With vdW-DF-cx, we obtain for a (001) surface slab of NiCu (~8 Å thick ({10-11} of the parent hexagonal lattice), outermost Cu replaced by Pt) a density of states within about 0.2 eV of the Fermi energy of 1.444 states/eV per atom, a spin polarisation in the vicinity of the Fermi level of -37.59 % and a maximum site-projected spin moment of 0.403 Bohr magnetons. With DFT-r2SCAN, we obtain for trigonal La3Au2Ag3 [P31m] a lattice parameter along the a axis of 7.594 Å and a cell length c of 4.090 Å.